First-principles data

- IrGa2O6 (Pnnm): PBEsol heat of formation -1.29 eV per atom
- Sc2Mn3ZnCd3 (Cm): SevenNet-0 (machine-learned potential) heat of formation -0.10 eV per atom
- CoFe₇ (Fm3̄m, no. 225): RPA@PBEsol (remark: doubtful: it includes the strain energy of another functional's geometry) heat of formation 0.27 eV per atom
- KAgCO₃ (potassium silver carbonate) (Pcca, no. 54): SevenNet-0+D3(BJ) (machine-learned potential) heat of formation -1.38 eV per atom
- CuS₃ScSn (Cmc2₁, no. 36): HSE06 heat of formation -1.12 eV per atom
- Pt₇V (I4/mmm, no. 139): r2SCAN heat of formation -0.30 eV per atom
- CrMnO₈Sb₂ (Cmmm, no. 65): HSE06 (remark: not the ground state; doubtful: it includes the strain energy of another functional's geometry) heat of formation -1.71 eV per atom
- Hf₅Sb₄ (I4/m, no. 87): MS1 (remark: doubtful: it includes the strain energy of another functional's geometry) heat of formation -0.44 eV per atom
- ClCuIO₂Sr₂ (I4mm, no. 107): HSE06 (remark: doubtful: it includes the strain energy of another functional's geometry) heat of formation -1.97 eV per atom
- As₂Cu₂LiNaRb₂ (Pm, no. 6): LDA heat of formation -0.33 eV per atom
- CsO₈P₂Ta (C2/m, no. 12): HSE06 heat of formation -2.66 eV per atom
- PtSnY (P6̄2m, no. 189): PET-OMat-S (machine-learned potential) heat of formation -1.10 eV per atom
- HgZn4S2Te3 (Cm): LDA (remark: doubtful: it includes the strain energy of another functional's geometry) heat of formation -0.39 eV per atom
- PdSe₃SnTe (P2₁, no. 4): HSE06 (remark: doubtful: it includes the strain energy of another functional's geometry) heat of formation -0.23 eV per atom
- Al₂Ga₃N₂P₃ (Cm, no. 8): PET-OMat-S (machine-learned potential) heat of formation -0.48 eV per atom
- ScGa3Al3N7 (Cm): r2SCAN heat of formation -1.23 eV per atom